LAK + Boltzmann transport with a constant mean free path predicts that orthorhombic Al1 Lu2 Si2 (space group Immm) (r2SCAN structure, axes a < b < c) (remark: the same calculation in r2SCAN missed its lab check; so anisotropic that a polycrystal's value can lie far from the mean) has an apparent Hall density at T = 295 K based on the magnitude of the average RH of 1.44 ×10²² cm⁻³ and a Hall mobility at 295 K normalized to a 1 nm mean free path of 2.89 cm²/(V s). PBEsol + Boltzmann transport with a constant mean free path predicts that bcc vanadium metal (r2SCAN structure) (remark: the same calculation in r2SCAN missed its lab check) has an apparent Hall density at T = 295 K based on the magnitude of the average RH of 9.10 ×10²² cm⁻³ and a Hall mobility at 295 K normalized to a 1 nm mean free path of 1.99 cm²/(V s). r2SCAN + Boltzmann transport with a constant mean free path gives hexagonal K1 Sn2 (space group P63/mmc) (r2SCAN structure) (remark: this method missed its lab check; the bands' parts of the mean Hall coefficient nearly cancel, so unequal scattering could change even its sign) an apparent Hall density at T = 295 K based on the magnitude of the average RH of 4.42 ×10²² cm⁻³ and a Hall mobility at 295 K normalized to a 1 nm mean free path of 0.831 cm²/(V s). r2SCAN + SOC + Boltzmann transport with a constant mean free path gives hexagonal Al5 Ba5 Pb1 (space group P-6m2) (r2SCAN structure) (remark: the same calculation in r2SCAN missed its lab check) an apparent Hall density at T = 295 K based on the magnitude of the average RH of 1.07 ×10²² cm⁻³ and a Hall mobility at 295 K normalized to a 1 nm mean free path of 1.25 cm²/(V s). LAK + Boltzmann transport with a constant mean free path gives YGa2 (space group P6/mmm) (r2SCAN structure) (remark: the same calculation in r2SCAN missed its lab check; the lattice has imaginary phonons at 295 K in one or more functionals) an apparent Hall density at T = 295 K based on the magnitude of the average RH of 6.43 ×10²² cm⁻³ and a Hall mobility at 295 K normalized to a 1 nm mean free path of 0.637 cm²/(V s). r2SCAN + SOC + Boltzmann transport with a constant mean free path gives CaCu5-type YCu5 (space group P6/mmm) (r2SCAN structure) (remark: the same calculation in r2SCAN missed its lab check; so anisotropic that a polycrystal's value can lie far from the mean) an apparent Hall density at T = 295 K based on the magnitude of the average RH of 3.70 ×10²² cm⁻³ and a Hall mobility at 295 K normalized to a 1 nm mean free path of 1.74 cm²/(V s). r2SCAN + SOC + Boltzmann transport with a constant mean free path gives full-Heusler Ni2HfSn (space group Fm-3m) (r2SCAN structure) (remark: the same calculation in r2SCAN missed its lab check) an apparent Hall density at T = 295 K based on the magnitude of the average RH of 1.96 ×10²² cm⁻³ and a Hall mobility at 295 K normalized to a 1 nm mean free path of 2.34 cm²/(V s). HSE06 + Boltzmann transport with a constant mean free path gives monoclinic In9 Ni13 (space group C2/m) (r2SCAN structure, axes b < c < a) (remark: the same calculation in r2SCAN missed its lab check) an apparent Hall density at T = 295 K based on the magnitude of the average RH of 3.87 ×10²² cm⁻³ and a Hall mobility at 295 K normalized to a 1 nm mean free path of 0.974 cm²/(V s). r2SCAN + SOC + Boltzmann transport with a constant mean free path gives MnP-type palladium monogermanide (space group Pnma) (r2SCAN structure, axes b < a < c) (remark: the same calculation in r2SCAN missed its lab check) an apparent Hall density at T = 295 K based on the magnitude of the average RH of 5.29 ×10²² cm⁻³ and a Hall mobility at 295 K normalized to a 1 nm mean free path of 0.769 cm²/(V s). LAK + Boltzmann transport with a constant mean free path predicts that rhombohedral Pd4 Zr3 (space group R-3) (r2SCAN structure) (remark: the same calculation in r2SCAN missed its lab check) has an apparent Hall density at T = 295 K based on the magnitude of the average RH of 1.47 ×10²² cm⁻³ and a Hall mobility at 295 K normalized to a 1 nm mean free path of 2.00 cm²/(V s). HSE06 + Boltzmann transport with a constant mean free path predicts that tetragonal Ag4 Sc1 (space group I4/m) (r2SCAN structure) (remark: the same calculation in r2SCAN missed its lab check) has an apparent Hall density at T = 295 K based on the magnitude of the average RH of 2.52 ×10²² cm⁻³ and a Hall mobility at 295 K normalized to a 1 nm mean free path of 1.56 cm²/(V s). r2SCAN + SOC + Boltzmann transport with a constant mean free path gives cubic gold diantimonide (AuSb2) (space group Pa-3) (r2SCAN structure) (remark: the same calculation in r2SCAN missed its lab check) an apparent Hall density at T = 295 K based on the magnitude of the average RH of 4.37 ×10²² cm⁻³ and a Hall mobility at 295 K normalized to a 1 nm mean free path of 0.814 cm²/(V s). r2SCAN + Boltzmann transport with a constant mean free path predicts that monoclinic Ni1 P3 W2 (space group C2/m) (r2SCAN structure, axes b < c < a) (remark: this method missed its lab check; the bands' parts of the mean Hall coefficient nearly cancel, so unequal scattering could change even its sign) has an apparent Hall density at T = 295 K based on the magnitude of the average RH of 4.86 ×10²² cm⁻³ and a Hall mobility at 295 K normalized to a 1 nm mean free path of 0.584 cm²/(V s). r2SCAN + Boltzmann transport with a constant mean free path gives cubic Ge7 Ir3 (space group Im-3m) (r2SCAN structure) (remark: this method missed its lab check) an apparent Hall density at T = 295 K based on the magnitude of the average RH of 0.0478 ×10²² cm⁻³ and a Hall mobility at 295 K normalized to a 1 nm mean free path of 9.58 cm²/(V s). PBEsol + Boltzmann transport with a constant mean free path predicts that Mg2Ni3Si Laves phase (r2SCAN structure) (remark: the same calculation in r2SCAN missed its lab check; so anisotropic that a polycrystal's value can lie far from the mean) has an apparent Hall density at T = 295 K based on the magnitude of the average RH of 2.20 ×10²² cm⁻³ and a Hall mobility at 295 K normalized to a 1 nm mean free path of 1.69 cm²/(V s). LAK + Boltzmann transport with a constant mean free path predicts that trigonal In3 Ni2 (space group P-3m1) (r2SCAN structure) (remark: the same calculation in r2SCAN missed its lab check) has an apparent Hall density at T = 295 K based on the magnitude of the average RH of 2.45 ×10²² cm⁻³ and a Hall mobility at 295 K normalized to a 1 nm mean free path of 1.66 cm²/(V s). LAK + Boltzmann transport with a constant mean free path predicts that orthorhombic B1 Cl6 Sc4 (space group Pbam) (r2SCAN structure, axes c < a < b) (remark: the same calculation in r2SCAN missed its lab check; so anisotropic that a polycrystal's value can lie far from the mean) has an apparent Hall density at T = 295 K based on the magnitude of the average RH of 0.114 ×10²² cm⁻³. PBEsol + Boltzmann transport with a constant mean free path gives tetragonal Al1 Ni4 Zr5 (space group P4/m) (r2SCAN structure) (remark: the same calculation in r2SCAN missed its lab check) an apparent Hall density at T = 295 K based on the magnitude of the average RH of 1.73 ×10²² cm⁻³ and a Hall mobility at 295 K normalized to a 1 nm mean free path of 1.86 cm²/(V s). HSE06 + Boltzmann transport with a constant mean free path gives orthorhombic P1 Ru1 Ta1 (space group Pnma) (r2SCAN structure, axes b < a < c) (remark: the same calculation in r2SCAN missed its lab check; so anisotropic that a polycrystal's value can lie far from the mean) an apparent Hall density at T = 295 K based on the magnitude of the average RH of 3.75 ×10²² cm⁻³ and a Hall mobility at 295 K normalized to a 1 nm mean free path of 0.379 cm²/(V s). HSE06 + Boltzmann transport with a constant mean free path predicts that δ-yttrium(II) hydride (space group Fm-3m) (r2SCAN structure) (remark: the same calculation in r2SCAN missed its lab check) has an apparent Hall density at T = 295 K based on the magnitude of the average RH of 49.7 ×10²² cm⁻³ and a Hall mobility at 295 K normalized to a 1 nm mean free path of 0.0833 cm²/(V s). LAK + Boltzmann transport with a constant mean free path predicts that Cu3Au-type Zr3In (r2SCAN structure) (remark: the same calculation in r2SCAN missed its lab check) has an apparent Hall density at T = 295 K based on the magnitude of the average RH of 1.69 ×10²² cm⁻³ and a Hall mobility at 295 K normalized to a 1 nm mean free path of 2.48 cm²/(V s). PBEsol + Boltzmann transport with a constant mean free path gives tetragonal Te4 Zr5 (space group I4/m) (r2SCAN structure) (remark: the same calculation in r2SCAN missed its lab check) an apparent Hall density at T = 295 K based on the magnitude of the average RH of 2.88 ×10²² cm⁻³ and a Hall mobility at 295 K normalized to a 1 nm mean free path of 0.849 cm²/(V s). r2SCAN + Boltzmann transport with a constant mean free path gives tetragonal Co1 In5 Y1 (space group P4/mmm) (r2SCAN structure) (remark: this method missed its lab check; the bands' parts of the mean Hall coefficient nearly cancel, so unequal scattering could change even its sign) an apparent Hall density at T = 295 K based on the magnitude of the average RH of 6.80 ×10²² cm⁻³ and a Hall mobility at 295 K normalized to a 1 nm mean free path of 0.477 cm²/(V s). r2SCAN + SOC + Boltzmann transport with a constant mean free path gives tetragonal Ba1 Pt1 Si3 (space group I4mm) (r2SCAN structure) (remark: the same calculation in r2SCAN missed its lab check) an apparent Hall density at T = 295 K based on the magnitude of the average RH of 3.79 ×10²² cm⁻³ and a Hall mobility at 295 K normalized to a 1 nm mean free path of 0.938 cm²/(V s).